crystal	symmetry	system	method	remark	indium-115 quadrupole coupling constant eQV_zz/h [MHz]	integrated spin magnetization in the atom's Voronoi volume [electrons]
bixbyite In2O3	Ia-3	interstitial F next to interstitial H, charge +1, spin 1/2, about C1 symmetry, nucleus: In with 6 O at 2.09 to 2.24 Å, 2.24 Å from the atom with the most spin	r²SCAN on HSE06 geometries	the defect's images may have set the spin's place	190	-0.004
InGaZnO4	P2/m	Mg on Zn's site next to interstitial O, Ga and Zn ordered in rows, charge +1, spin 1/2, about Cs symmetry, nucleus: In with 6 O at 2.08 to 2.24 Å, 2.23 Å from the atom with the most spin, mean of 2 alike	DD-PBE0 on HSE06 geometries	-	195	-0.001